First-principles data

| compound | space group | system | method | remark | result |
|---|---|---|---|---|---|
| Ca7Tl3N2 | Cmmm | r2SCAN structure, axes c < a < b | hybrid DFT (HSE06) | - | Sharvin conductance per unit area through the (001) plane 0.396 ×10¹⁵ S/m²; Sharvin conductance per unit area through the (100) plane 0.247 ×10¹⁵ S/m²; Sharvin conductance per unit area through the (010) plane 0.133 ×10¹⁵ S/m²; Sharvin conductance per unit area through the (110) plane 0.248 ×10¹⁵ S/m²; Sharvin conductance per unit area through the (101) plane 0.397 ×10¹⁵ S/m²; Sharvin conductance per unit area through the (011) plane 0.396 ×10¹⁵ S/m² |
| β-molybdenum monoboride | Cmcm | r2SCAN structure, axes c < a < b | r²SCAN + spin-orbit coupling | - | Sharvin conductance per unit area through the (001) plane 1.23 ×10¹⁵ S/m²; Sharvin conductance per unit area through the (100) plane 0.896 ×10¹⁵ S/m²; Sharvin conductance per unit area through the (010) plane 0.969 ×10¹⁵ S/m²; Sharvin conductance per unit area through the (110) plane 0.916 ×10¹⁵ S/m²; Sharvin conductance per unit area through the (101) plane 1.04 ×10¹⁵ S/m²; Sharvin conductance per unit area through the (011) plane 1.19 ×10¹⁵ S/m² |
| D8m pentamolybdenum trisilicide | - | r2SCAN structure | DFT (PBEsol) | - | Sharvin conductance per unit area through the (001) plane 0.451 ×10¹⁵ S/m²; Sharvin conductance per unit area through the (100) plane 0.498 ×10¹⁵ S/m²; Sharvin conductance per unit area through the (110) plane 0.470 ×10¹⁵ S/m²; Sharvin conductance per unit area through the (101) plane 0.464 ×10¹⁵ S/m²; Sharvin conductance per unit area through the (111) plane 0.470 ×10¹⁵ S/m² |
| Li2AuIn | F-43m | r2SCAN structure | DFT (PBEsol) | - | Sharvin conductance per unit area through the (001) plane 0.771 ×10¹⁵ S/m²; Sharvin conductance per unit area through the (110) plane 0.750 ×10¹⁵ S/m²; Sharvin conductance per unit area through the (111) plane 0.766 ×10¹⁵ S/m² |
| Li2Pt | P6/mmm | - | LAK | not checked against measurements; the lattice has imaginary phonons at 295 K in one or more functionals | Sharvin conductance per unit area through the (0001) plane 0.877 ×10¹⁵ S/m²; Sharvin conductance per unit area through the (10-10) plane 0.310 ×10¹⁵ S/m²; Sharvin conductance per unit area through the (11-20) plane 0.302 ×10¹⁵ S/m²; Sharvin conductance per unit area through the (10-11) plane 0.727 ×10¹⁵ S/m²; mean ballistic G/A, averaged over all planes 0.556 ×10¹⁵ S/m² |
| Ni5Al3 | Cmmm | with the a axis shorter than b | TASK | not checked against measurements | Sharvin conductance per unit area through the (001) plane 0.657 ×10¹⁵ S/m²; Sharvin conductance per unit area through the (100) plane 0.654 ×10¹⁵ S/m²; Sharvin conductance per unit area through the (010) plane 0.458 ×10¹⁵ S/m²; Sharvin conductance per unit area through the (110) plane 0.578 ×10¹⁵ S/m²; Sharvin conductance per unit area through the (101) plane 0.642 ×10¹⁵ S/m²; Sharvin conductance per unit area through the (011) plane 0.628 ×10¹⁵ S/m² |
| ScRuP | P-62m | r2SCAN structure | DFT (PBEsol) | - | Sharvin conductance per unit area through the (0001) plane 0.832 ×10¹⁵ S/m²; Sharvin conductance per unit area through the (10-10) plane 0.148 ×10¹⁵ S/m²; Sharvin conductance per unit area through the (11-20) plane 0.148 ×10¹⁵ S/m²; Sharvin conductance per unit area through the (10-11) plane 0.707 ×10¹⁵ S/m² |
| Pd2PbBi | Cmc21 | r2SCAN structure, axes b < a < c | LAK | - | Sharvin conductance per unit area through the (001) plane 0.302 ×10¹⁵ S/m²; Sharvin conductance per unit area through the (100) plane 0.349 ×10¹⁵ S/m²; Sharvin conductance per unit area through the (010) plane 0.375 ×10¹⁵ S/m²; Sharvin conductance per unit area through the (110) plane 0.389 ×10¹⁵ S/m²; Sharvin conductance per unit area through the (101) plane 0.350 ×10¹⁵ S/m²; Sharvin conductance per unit area through the (011) plane 0.349 ×10¹⁵ S/m² |
| V | Im-3m | r2SCAN structure | DFT (PBEsol) | - | Sharvin conductance per unit area through the (001) plane 2.23 ×10¹⁵ S/m²; Sharvin conductance per unit area through the (110) plane 2.15 ×10¹⁵ S/m²; Sharvin conductance per unit area through the (111) plane 2.15 ×10¹⁵ S/m² |
| LuGe2 | Cmcm | - | TASK | not checked against measurements | Sharvin conductance per unit area through the (001) plane 0.732 ×10¹⁵ S/m²; Sharvin conductance per unit area through the (100) plane 0.621 ×10¹⁵ S/m²; Sharvin conductance per unit area through the (010) plane 0.386 ×10¹⁵ S/m²; Sharvin conductance per unit area through the (110) plane 0.613 ×10¹⁵ S/m²; Sharvin conductance per unit area through the (101) plane 0.651 ×10¹⁵ S/m²; Sharvin conductance per unit area through the (011) plane 0.721 ×10¹⁵ S/m² |
| ZrSn2 | Fddd | r2SCAN structure, axes a < b < c | DFT (r2SCAN) | - | Sharvin conductance per unit area through the (111) plane 0.426 ×10¹⁵ S/m² |
| YPdTl | P-62m | r2SCAN structure | r²SCAN + spin-orbit coupling | - | Sharvin conductance per unit area through the (0001) plane 0.498 ×10¹⁵ S/m²; Sharvin conductance per unit area through the (10-10) plane 0.241 ×10¹⁵ S/m²; Sharvin conductance per unit area through the (11-20) plane 0.242 ×10¹⁵ S/m²; Sharvin conductance per unit area through the (10-11) plane 0.476 ×10¹⁵ S/m² |